Q: What does LAK on r2SCAN geometries give for an O atom (of a hydroxyl; neighbours Ga at 1.95 Å (which has 4 O), Zn at 2.05 Å (4 O), Zn at 2.11 Å (4 O); H at 1.021 Å; 1.02 Å from the defect) at an O vacancy holding two H (charge +2; as one H on metal and a hydroxyl; the missing O was bonded to 2 In and 2 Zn; nearest metals In at 2.1 Å, In at 2.1 Å, Zn at 2.2 Å, Zn at 2.5 Å and Ga at 3.4 Å) in a-InGaZnO₄ (cooling rate 3 K/ps) (remark: such values missed their lab check; a learned potential made the glass)?
A: The ¹⁷O C_Q is -3.14 MHz and the quadrupolar asymmetry parameter η_Q is 0.71.

Task: estimate the LAK on r2SCAN geometries result for an O atom (bonded to 3 Ga; 3.97 Å from the defect) at an O vacancy holding two H (charge +2; as one H on metal and a hydroxyl; the missing O was bonded to 3 Ga; nearest metals Ga at 1.8 Å, Ga at 1.8 Å, Ga at 2.3 Å, Ga at 2.9 Å and Ga at 3.3 Å) in amorphous Ga2O3 (remark: such values missed their lab check; a learned potential made the glass).
Answer: ¹⁷O C_Q 5.76 MHz

Q: What does LAK on r2SCAN geometries give for an O atom (bonded to 3 In and 1 Zn at 2.13 to 2.30 Å) in indium zinc oxide (amorphous, 2 In per 1 Zn) (pristine, quenched model 3) (remark: such values missed their lab check; a learned potential made the glass)?
A: The ¹⁷O C_Q is 2.43 MHz.

Q: What does r2SCAN meta-GGA give for an O atom (bonded to 3 In and 1 Zn; to 3 In without the defect; 2.98 Å from the defect) at an O vacancy (charge +2; the missing O was bonded to 3 In and 1 Zn; nearest metals Zn at 2.1 Å, In at 2.2 Å, In at 2.4 Å, In at 2.6 Å and In at 3.5 Å) in amorphous In-Ga-Zn oxide (In:Ga:Zn = 2:1:3) (remark: such values missed their lab check; a learned potential made the glass; includes a lasting rearrangement of the glass)?
A: The ¹⁷O C_Q is 6.39 MHz and the quadrupolar asymmetry parameter η_Q is 0.57.

Q: What does HSE06 on r2SCAN geometries give for an O atom (bonded to 1 Ga and 3 Zn; 3.01 Å from the defect) at an O vacancy holding two H (charge +2; as one H on metal and a hydroxyl; the missing O was bonded to 1 In, 1 Ga and 2 Zn; nearest metals Zn at 2.0 Å, Zn at 2.0 Å, In at 2.2 Å, Ga at 2.4 Å and Zn at 3.4 Å) in amorphous mixed oxide of indium, gallium and zinc in the atomic proportions 1:1:2 (remark: such values missed their lab check; a learned potential made the glass)?
A: The ¹⁷O C_Q is 3.48 MHz.

Q: What does HSE06 on r2SCAN geometries give for an O atom (bonded to 1 In and 2 Ga; 2.62 Å from the defect) at an O vacancy (charge +2; the missing O was bonded to 1 In and 3 Ga; nearest metals Ga at 2.2 Å, Ga at 2.3 Å, Ga at 2.3 Å, In at 2.7 Å and Ga at 3.0 Å) in indium gallium oxide (amorphous, 1 In per 1 Ga) (remark: such values missed their lab check; a learned potential made the glass)?
A: The ¹⁷O C_Q is 4.28 MHz.

Task: estimate the HSE06 on r2SCAN geometries result for an O atom (bonded to 1 In and 3 Zn; 3.18 Å from the defect) at an O vacancy (charge 0; the missing O was bonded to 2 In and 1 Zn; nearest metals Zn at 1.7 Å, In at 2.1 Å, In at 2.5 Å, Zn at 2.7 Å and In at 3.0 Å) in indium zinc oxide (amorphous, 5 In per 1 Zn) (remark: such values missed their lab check; a learned potential made the glass; it may ionize in a larger cell).
Answer: ¹⁷O C_Q 1.10 MHz

Task: estimate the HSE06 on r2SCAN geometries result for an O atom (bonded to 2 Ga and 1 Zn; 3.08 Å from the defect) at interstitial H (charge -1; as a hydroxyl; nearest metals Zn at 2.3 Å, Ga at 2.4 Å, Ga at 2.5 Å, Zn at 2.6 Å and Ga at 3.3 Å) in gallium zinc oxide (amorphous, 2 Ga per 1 Zn) (remark: such values missed their lab check; a learned potential made the glass; it may ionize in a larger cell; metals trap two of the electrons).
Answer: ¹⁷O C_Q 6.22 MHz